Computed values

Experiment gives VO2 (P21/c) a density of 4.65 g/cm³ (specific gravity). At the r²SCAN+U level, monoclinic vanadium dioxide (P2_1/c) shows a calculated density of 4.64 g cm⁻³.

According to r2SCAN, GeO3Sr2 (P1) has a calculated density of 4.71 g cm⁻³, a formation energy with respect to competing phases of 136 meV atom⁻¹ and an atomisation energy per atom of 5.12 eV atom⁻¹.